First-principles data

When the reaction C (second layer) + Si (top layer) → C (top layer) + Si (second layer) (direct exchange between the top two layers; the two bonded atoms swap places directly, with no adatom or vacancy to help) on Cl-passivated Si(001)-(2×1) with +1.5% biaxial in-plane strain (2.44 nm² cell) is calculated with RPBE//r²SCAN+rVV10 (remark: not checked against measurements), the E_rev‡, largest minimum-to-saddle rise is 1.75 eV.